Calculated properties

[r²SCAN+rVV10] Sb2SiO5 [C2/c]: magnetization M = 0.0 μ_B/atom
[anisotropic Eliashberg theory in r²SCAN] AlB6Mg2 [P6/mmm, No. 191]: superconducting transition temperature from anisotropic Eliashberg theory with the r2SCAN functional = 32.9 K
[r²SCAN] CdSiSe2S [C2/m]: magnetization M = 0.0 μ_B/atom
[r²SCAN+U] O4-CoLiO2 [P63mc, No. 186]: ⁷Li quadrupolar coupling constant = 0.311 MHz
[r²SCAN+rVV10] FLi3Pt2 [R-3m, No. 166], wavelength: 633, thickness: 10: smallest principal plasma frequency ħω_p = 0.76 eV, energy of the lowest plasmon mode = 8.52 eV, photon-energy span of the optically clear window above the lowest-lying plasmon mode = 0.00 eV, R(633 nm) = 57 %, localized surface plasmon resonance quality factor −ε1/ε2 at 633 nm = 1.21, L* = 79
[HSE06] Cu2Li2Na2Se3 [Immm, No. 71]: formation energy from the elements = -1.0 eV per atom
[HSE06] BaAg2Se2 [I41/amd]: computed band gap = 2.8 eV
[r²SCAN+rVV10] Cs2H6Pt [Fm-3m, No. 225]: magnetization M = 0.0 μ_B/atom
[HSE06+D3] ClF2Sb [Cm, No. 8]: magnetization M = 0.0 μ_B/atom
[r²SCAN] OsSTe [Pmn21, No. 31]: V/N = 19 A^3/atom
[PBEsol] CdI2-type HfTe2: lowest principal resistivity ρ_min at 300 K (phonon scattering only) = 49.54 μΩ-cm, maximum-to-minimum directional resistivity ratio = 2.35, phonon-limited electrical resistivity at 77 K from the Ziman formula = 12.36 μΩ-cm, temperature coefficient of the phonon-limited resistivity at 300 K = 0.35 % per K, Drude relaxation time at 300 K = 9.4 fs, DFT-PBEsol intraband plasma frequency = 2.91 eV
[HSE06 with spin-orbit coupling] ISi [P63/mmc, No. 194]: computed band gap = 1.0 eV